DFT results

Compound	Symmetry	Theory	Formation energy from the elements [eV per atom]
CdGePAs	R3m, no. 160	DFT (PBEsol)	0.10